The (110) surface of Y2CuGa (P4/mmm) (9.7 Å film) was studied in r2SCAN+SOC, where its computed band gap Eg equals 0.00 eV.